Calculated properties

elementary step AlH(CH₃)₂* + TiF₄* → AlH(CH₃)₂F* + TiF₃* on the Al-terminated (110) surface of γ-TiAl; r2SCAN+rVV10//rev-vdW-DF2 (remark: the same calculation in rev-vdW-DF2 missed its lab check; the slab's lower magnetic state isn't used); E_TS − E_IS, with the reactants adsorbed separately as the initial state: 0.92 eV
reaction MoCp(CO)2(NO)* + O* → MoCp(CO)(NO)* + CO2* on Mo(110); optB88-vdW//rev-vdW-DF2 (remark: the same calculation in rev-vdW-DF2 missed its lab check; only an estimate, as no saddle converged); E_TS − E_IS, with the reactants adsorbed separately as the initial state: 2.26 eV
reaction N(CH3)2* + N2H4* → HN(CH3)2* + NH2NH* on N-terminated ε-TaN(10-11); optB88-vdW//rev-vdW-DF2 (remark: the same calculation in rev-vdW-DF2 missed its lab check); E_TS − E_IS, with the reactants adsorbed separately as the initial state: 0.35 eV
*RuHF₄ + *H → *RuF₄ + *H₂ on Ru(0001); RPBE//rev-vdW-DF2 (remark: a much lower path may exist; DFT didn't follow the whole path); E_TS − E_IS, with the reactants adsorbed separately as the initial state: 1.24 eV
reaction Ru(acac)3* + H* → Ru(acac)2* + Hacac* on Al-terminated RuAl(100), Hacac: acetylacetone (enol), acac: acetylacetonate; rev-vdW-DF2 (remark: this method missed its lab check; the path may rise further; only an estimate, as no saddle converged); E_TS − E_IS, with the reactants adsorbed separately as the initial state: 0.17 eV
*IrCl₃ + *Al → *IrCl₂ + *AlCl on Ir(111); rev-vdW-DF2 (remark: this method missed its lab check; a lower minimum lies just before the saddle; the top lies below the separated reactants or products); E_TS − E_IS, with the reactants adsorbed separately as the initial state: -0.39 eV
reaction RhCp(CO)2* + O* → Rh(cyclo[CCHCHCHCH])(CO)2* + OH* on Rh(111); optB88-vdW//rev-vdW-DF2 (remark: the same calculation in rev-vdW-DF2 missed its lab check); E_TS − E_IS, with the reactants adsorbed separately as the initial state: 1.12 eV
the reaction WHOCl3* + H* → WOCl3* + H2* on W(110); RPBE//rev-vdW-DF2 (remark: the barrier may be far too high, as the path may not begin at the reactant's lowest pose; only an estimate, as no saddle converged); E_TS − E_IS, with the reactants adsorbed separately as the initial state: 0.91 eV
reaction Ti(N(CH3)2)2Cl2* + H* → Ti(N(CH3)2)2Cl* + HCl* on Al-terminated Al3Ti(110); optB88-vdW//rev-vdW-DF2 (remark: the same calculation in rev-vdW-DF2 missed its lab check); E_TS − E_IS, with the reactants adsorbed separately as the initial state: 1.90 eV
reaction AlH3Cl* + Cu* → AlH2Cl* + CuH* on Cu(111); r2SCAN+rVV10//rev-vdW-DF2 (remark: the same calculation in rev-vdW-DF2 missed its lab check; the saddle is only one stage's, and another may be higher; DFT didn't follow the whole path); E_TS − E_IS, with the reactants adsorbed separately as the initial state: 0.19 eV
*CH₃CH(CH₃)NC(CH₃)O + *O → *CH₃CH(CH₂)NC(CH₃)O + *OH on Co(0001); optB88-vdW//rev-vdW-DF2 (remark: the same calculation in rev-vdW-DF2 missed its lab check); E_TS − E_IS, with the reactants adsorbed separately as the initial state: 1.56 eV
Mo(OH)* + H* → Mo* + H₂O* on Mo₅Si₃ (110), Si-terminated surface; optB88-vdW//rev-vdW-DF2 (remark: the same calculation in rev-vdW-DF2 missed its lab check; probably too high; only an estimate, as no saddle converged); E_TS − E_IS, with the reactants adsorbed separately as the initial state: 1.95 eV
reaction of adsorbed NbI₅ with adsorbed H to form adsorbed NbI₄ and adsorbed HI on the Si-terminated (101̄2) facet of NbSi₂; RPBE//rev-vdW-DF2 (remark: further bonds break past the saddle); E_TS − E_IS, with the reactants adsorbed separately as the initial state: 1.47 eV
reaction TaCp(CO)4* + H* → Ta(CO)4* + CpH* on Al-terminated Al3Ta(110); optB88-vdW//rev-vdW-DF2 (remark: the same calculation in rev-vdW-DF2 missed its lab check; the surface itself rearranges; only an estimate, as no saddle converged); E_TS − E_IS, with the reactants adsorbed separately as the initial state: 1.90 eV